Computed values

layer of O adatoms on the Si-terminated (110) surface of Mo3Si (cell cross-section 1.35 nm^2) was studied in r2SCAN+rVV10//rev-vdW-DF2 (remark: not checked against measurements; lies above a mixture of thinner and denser layers in rev-vdW-DF2), where its ΔE_f per adsorbate at 3.0 nm^-2 vs. O2(g), mean equals -3.27 eV, its ΔE_f per adsorbate at 5.9 nm^-2 vs. O2(g), mean equals -3.31 eV and its ΔE_f per adsorbate at 8.9 nm^-2 vs. O2(g), mean equals -3.32 eV.

Within optB88-vdW//rev-vdW-DF2, the Mo/Si-terminated tetragonal MoSi2(110) surface with an adsorbed SiCl layer (cell cross-section 1.25 nm^2) (remark: not checked against measurements; at best metastable in rev-vdW-DF2) is found to have a mean energy of formation per adspecies at a surface density of 8.8 nm⁻², relative to SiH4(g), HCl(g) and H2(g) of -1.26 eV.

adsorbed layer of O atoms on Ir(211) (cell cross-section 1.09 nm^2) was studied in optB88-vdW//rev-vdW-DF2 (remark: the surface itself rearranges; a forced packing, past saturation), where its ΔE_f per adsorbate at 20.1 nm^-2 vs. O2(g), mean equals -1.11 eV.

Within optB88-vdW//rev-vdW-DF2, an adlayer of CH2CHCH2 on Ni/Si-terminated NiSi(010) (axes b < a < c) (1.16 nm² cell) (remark: not checked against measurements) is found to have a mean energy of formation per adsorbate from CH4(g) and H2(g) at 0.9 per nm² of 1.62 eV, a mean energy of formation per adsorbate from CH4(g) and H2(g) at 2.6 per nm² of 1.71 eV, a mean energy of formation per adsorbate from CH4(g) and H2(g) at 3.5 per nm² of 1.88 eV, a mean energy of formation per adsorbate from CH4(g) and H2(g) at 4.3 per nm² of 2.04 eV, a mean energy of formation per adsorbate from CH4(g) and H2(g) at 5.2 per nm² of 2.32 eV and a mean energy of formation per adsorbate from CH4(g) and H2(g) at 6.9 per nm² of 2.85 eV.

Within optB88-vdW//rev-vdW-DF2, SiCl adsorbed on Rh(111) (cell cross-section 1.01 nm^2) is found to have a mean energy of formation per adspecies at a surface density of 7.9 nm⁻², relative to SiH4(g), HCl(g) and H2(g) of -2.79 eV, a mean energy of formation per adspecies at a surface density of 8.9 nm⁻², relative to SiH4(g), HCl(g) and H2(g) of -2.62 eV and a mean energy of formation per adspecies at a surface density of 9.9 nm⁻², relative to SiH4(g), HCl(g) and H2(g) of -2.35 eV.

Al(CH3) adsorbed on Mo(111) (cell cross-section 1.2 nm^2) was studied in rev-vdW-DF2 (remark: not checked against measurements; at best metastable in rev-vdW-DF2), where its E_f per adsorbate at 11.6 nm⁻² (average, referenced to Al(s), CH4(g) and H2(g)) equals -0.44 eV and its E_f per adsorbate at 12.5 nm⁻² (average, referenced to Al(s), CH4(g) and H2(g)) equals -0.31 eV.

Within r2SCAN+rVV10//rev-vdW-DF2, an adlayer of TiCp on Si-terminated C49-TiSi2(021) (axes a < c < b) (cell cross-section 1.36 nm^2) (remark: not checked against measurements; at best metastable in rev-vdW-DF2; may be too high, as it was run without spin) is found to have an E_f per adsorbate at 4.4 nm⁻² (average, referenced to Ti(s), CH4(g) and H2(g)) of 4.56 eV.

Within r2SCAN+rVV10//rev-vdW-DF2, the Si-terminated IrSi(011) surface with adsorbed I atoms (lattice axes b < a < c) (cell cross-section 1.57 nm^2) (remark: not checked against measurements) is found to have a ΔE_f per adsorbate at 10.2 nm^-2 vs. I2(g), mean of -1.10 eV.

Within optB88-vdW//rev-vdW-DF2, an adlayer of atomic F on Si-terminated CoSi2(111) (1.12 nm² cell) (remark: not checked against measurements; the surface itself rearranges; the thin slab's top layer has slid) is found to have a ΔE_f per adsorbate at 8.1 nm^-2 vs. F2(g), mean of -4.01 eV.

an adlayer of SiF on Si-terminated TaSi2(10-12) (1.53 nm² cell) was studied in rev-vdW-DF2 (remark: not checked against measurements), where its mean energy of formation per adspecies at a surface density of 0.7 nm⁻², relative to HF(g), SiH4(g) and H2(g) equals -1.77 eV, its mean energy of formation per adspecies at a surface density of 2.0 nm⁻², relative to HF(g), SiH4(g) and H2(g) equals -1.82 eV, its mean energy of formation per adspecies at a surface density of 3.9 nm⁻², relative to HF(g), SiH4(g) and H2(g) equals -1.79 eV, its mean energy of formation per adspecies at a surface density of 7.9 nm⁻², relative to HF(g), SiH4(g) and H2(g) equals -1.58 eV and its mean energy of formation per adspecies at a surface density of 9.8 nm⁻², relative to HF(g), SiH4(g) and H2(g) equals -1.40 eV.

Al(CH3)(ads) on RhAl(110), mixed Al–Rh termination (cell cross-section 1.01 nm^2) was studied in r2SCAN+rVV10//rev-vdW-DF2 (remark: not checked against measurements; at best metastable in rev-vdW-DF2; a forced packing, past saturation), where its E_f per adsorbate at 10.9 nm⁻² (average, referenced to Al(s), CH4(g) and H2(g)) equals -0.01 eV and its E_f per adsorbate at 11.9 nm⁻² (average, referenced to Al(s), CH4(g) and H2(g)) equals 0.33 eV.

CH3CH(CH3)O(ads) on Ti5Si3(0001), mixed Si–Ti termination (cell cross-section 1.44 nm^2) was studied in r2SCAN+rVV10//rev-vdW-DF2 (remark: not checked against measurements; run without spin, with rev-vdW-DF2's change with spin added; the program warned about an electronic state), where its mean energy of formation per adspecies at a surface density of 0.7 nm⁻², relative to CH4(g), H2O(g) and H2(g) equals -0.61 eV, its mean energy of formation per adspecies at a surface density of 1.4 nm⁻², relative to CH4(g), H2O(g) and H2(g) equals -0.58 eV, its mean energy of formation per adspecies at a surface density of 2.8 nm⁻², relative to CH4(g), H2O(g) and H2(g) equals -0.20 eV, its mean energy of formation per adspecies at a surface density of 3.5 nm⁻², relative to CH4(g), H2O(g) and H2(g) equals 0.02 eV, its mean energy of formation per adspecies at a surface density of 4.2 nm⁻², relative to CH4(g), H2O(g) and H2(g) equals 0.20 eV and its mean energy of formation per adspecies at a surface density of 4.9 nm⁻², relative to CH4(g), H2O(g) and H2(g) equals 0.40 eV.